Computed values

## monoclinic ZrO2 (space group P21/c), Mg on Zr's site, charge -1, spin 1/2, about C1 symmetry, nucleus: Zr with 7 O at 2.03 to 2.25 Å, 2.2 Å from the atom with the most spin
HSE06 results
remark: this charge is never the stable one; the isotropic part is numerically unsure by about 3 MHz; the isotropic part lacks core polarization
isotropic ⁹¹Zr hyperfine coupling a: 12.0 MHz